DFT-r2SCAN predicts that orthorhombic In3AsS2 (Immm, no. 71) has a net moment of 0.00 μB per atom.
DFT-r2SCAN gives ZrRhCu (Pnma) a net moment of 0.00 μB per atom.